Calculated properties

According to G0W0@ωB97X-D3(BJ)//ωB97X-D3(BJ), gaseous Pt(CO)2(NCMe) (name: (acetonitrile)dicarbonylplatinum) (remark: not checked against measurements) has a binding energy of occupied level 13, counted from the highest, with levels of like energy grouped of 19.3 eV, a binding energy of occupied level 14, counted from the highest, with levels of like energy grouped of 19.5 eV, a binding energy of occupied level 15, counted from the highest, with levels of like energy grouped of 24.4 eV, a binding energy of occupied level 16, counted from the highest, with levels of like energy grouped of 28.3 eV and a binding energy of occupied level 17, counted from the highest, with levels of like energy grouped of 35.2 eV.

At the G0W0@ωB97X-D3(BJ)//ωB97X-D3(BJ) level, gaseous Pd(allyl)(OH) (name: (allyl)(hydroxo)palladium) (remark: not checked against measurements) shows a binding energy of occupied level 13, counted from the highest, with levels of like energy grouped of 17.4 eV, a binding energy of occupied level 14, counted from the highest, with levels of like energy grouped of 19.7 eV, a binding energy of occupied level 15, counted from the highest, with levels of like energy grouped of 22.7 eV, a binding energy of occupied level 16, counted from the highest, with levels of like energy grouped of 26.3 eV and a binding energy of occupied level 17, counted from the highest, with levels of like energy grouped of 28.1 eV.

At the G0W0@ωB97X-D3(BJ)//ωB97X-D3(BJ) level, gaseous RuF(CO)2 (name: dicarbonylfluororuthenium) (remark: not checked against measurements) shows a binding energy of occupied level 13, counted from the highest, with levels of like energy grouped of 33.9 eV and a binding energy of occupied level 14, counted from the highest, with levels of like energy grouped of 35.2 eV.

At the G0W0@ωB97X-D3(BJ)//ωB97X-D3(BJ) level, gaseous GeCl3 (name: trichlorogermyl radical) (remark: not checked against measurements) shows a binding energy of occupied level 13, counted from the highest, with levels of like energy grouped of 26.3 eV.

According to G0W0@ωB97X-D3(BJ)//ωB97X-D3(BJ), gaseous MoCl2(NMe2) (name: dichloro(dimethylamido)molybdenum) (remark: not checked against measurements) has a binding energy of occupied level 13, counted from the highest, with levels of like energy grouped of 13.2 eV, a binding energy of occupied level 14, counted from the highest, with levels of like energy grouped of 14.2 eV, a binding energy of occupied level 15, counted from the highest, with levels of like energy grouped of 14.9 eV, a binding energy of occupied level 16, counted from the highest, with levels of like energy grouped of 16.2 eV, a binding energy of occupied level 17, counted from the highest, with levels of like energy grouped of 16.5 eV and a binding energy of occupied level 18, counted from the highest, with levels of like energy grouped of 16.8 eV.

According to G0W0@ωB97X-D3(BJ)//ωB97X-D3(BJ), gaseous GeMeI2 (name: diiodo(methyl)germanium) (remark: not checked against measurements) has a binding energy of occupied level 13, counted from the highest, with levels of like energy grouped of 16.5 eV, a binding energy of occupied level 14, counted from the highest, with levels of like energy grouped of 20.9 eV, a binding energy of occupied level 15, counted from the highest, with levels of like energy grouped of 21.7 eV and a binding energy of occupied level 16, counted from the highest, with levels of like energy grouped of 23.0 eV.

According to G0W0@ωB97X-D3(BJ)//ωB97X-D3(BJ), gaseous TaCl4(OSiMe3) (name: tetrachloro(trimethylsiloxo)tantalum) (remark: not checked against measurements) has a binding energy of occupied level 13, counted from the highest, with levels of like energy grouped of 14.1 eV, a binding energy of occupied level 14, counted from the highest, with levels of like energy grouped of 14.6 eV, a binding energy of occupied level 15, counted from the highest, with levels of like energy grouped of 14.7 eV, a binding energy of occupied level 16, counted from the highest, with levels of like energy grouped of 15.1 eV, a binding energy of occupied level 17, counted from the highest, with levels of like energy grouped of 15.4 eV and a binding energy of occupied level 18, counted from the highest, with levels of like energy grouped of 17.8 eV.

According to G0W0@ωB97X-D3(BJ)//ωB97X-D3(BJ), gaseous MoF5(hmds) (name: (bis(trimethylsilyl)amido)pentafluoromolybdenum) (remark: not checked against measurements) has a binding energy of occupied level 13, counted from the highest, with levels of like energy grouped of 14.1 eV, a binding energy of occupied level 14, counted from the highest, with levels of like energy grouped of 14.3 eV, a binding energy of occupied level 15, counted from the highest, with levels of like energy grouped of 14.4 eV, a binding energy of occupied level 16, counted from the highest, with levels of like energy grouped of 14.5 eV, a binding energy of occupied level 17, counted from the highest, with levels of like energy grouped of 14.7 eV and a binding energy of occupied level 18, counted from the highest, with levels of like energy grouped of 14.8 eV.

At the G0W0@ωB97X-D3(BJ)//ωB97X-D3(BJ) level, gaseous GeF(OH)2 (name: fluorodihydroxogermanium) (remark: not checked against measurements) shows a binding energy of occupied level 13, counted from the highest, with levels of like energy grouped of 19.7 eV, a binding energy of occupied level 14, counted from the highest, with levels of like energy grouped of 31.4 eV, a binding energy of occupied level 15, counted from the highest, with levels of like energy grouped of 31.9 eV and a binding energy of occupied level 16, counted from the highest, with levels of like energy grouped of 36.0 eV.

At the G0W0@ωB97X-D3(BJ)//ωB97X-D3(BJ) level, gaseous Zn(EtCp) (name: (ethylcyclopentadienyl)zinc) (remark: not checked against measurements) shows a binding energy of occupied level 13, counted from the highest, with levels of like energy grouped of 16.5 eV, a binding energy of occupied level 14, counted from the highest, with levels of like energy grouped of 17.0 eV, a binding energy of occupied level 15, counted from the highest, with levels of like energy grouped of 17.6 eV, a binding energy of occupied level 16, counted from the highest, with levels of like energy grouped of 17.9 eV, a binding energy of occupied level 17, counted from the highest, with levels of like energy grouped of 20.4 eV and a binding energy of occupied level 18, counted from the highest, with levels of like energy grouped of 22.2 eV.

At the G0W0@ωB97X-D3(BJ)//ωB97X-D3(BJ) level, gaseous LaCl3(NMe3) (name: trichloro(trimethylamine)lanthanum) (remark: not checked against measurements) shows a binding energy of occupied level 13, counted from the highest, with levels of like energy grouped of 22.8 eV, a binding energy of occupied level 14, counted from the highest, with levels of like energy grouped of 23.3 eV, a binding energy of occupied level 15, counted from the highest, with levels of like energy grouped of 24.3 eV, a binding energy of occupied level 16, counted from the highest, with levels of like energy grouped of 26.3 eV, a binding energy of occupied level 17, counted from the highest, with levels of like energy grouped of 26.7 eV and a binding energy of occupied level 18, counted from the highest, with levels of like energy grouped of 30.2 eV.

At the G0W0@ωB97X-D3(BJ)//ωB97X-D3(BJ) level, gaseous HfF4(NMe3) (name: tetrafluoro(trimethylamine)hafnium) (remark: not checked against measurements) shows a binding energy of occupied level 13, counted from the highest, with levels of like energy grouped of 17.7 eV, a binding energy of occupied level 14, counted from the highest, with levels of like energy grouped of 21.0 eV, a binding energy of occupied level 15, counted from the highest, with levels of like energy grouped of 24.1 eV, a binding energy of occupied level 16, counted from the highest, with levels of like energy grouped of 30.0 eV, a binding energy of occupied level 17, counted from the highest, with levels of like energy grouped of 35.2 eV and a binding energy of occupied level 18, counted from the highest, with levels of like energy grouped of 35.9 eV.